Calculated properties

We ran r²SCAN on HSE06 geometries on a W–C defect pair (W_{Hf}–C_{O}) in m-hafnium oxide (charge +1, spin 1/2, on the O site with 4 Hf at a mean 2.20 Å, about C1 symmetry, nucleus: C with 1 W at 1.91 Å and 3 Hf at 2.33 to 2.44 Å, part of the defect and with the most spin) (remark: this charge is never the stable one) and found that its net spin on the atom (in its Voronoi cell) is 0.661 electrons.
We ran r²SCAN on HSE06 geometries on an Ag atom occupying a Si lattice site (Ag_{Si}) in 4H-silicon carbide (4H polytype, charge -1, spin 1, on the hexagonal site of Si, about C3v symmetry, nucleus: Si with 4 C at 1.81 to 1.90 Å, 3.31 Å from the atom with the most spin, mean of 3 alike) and found that its net spin on the atom (in its Voronoi cell) is 0.006 electrons.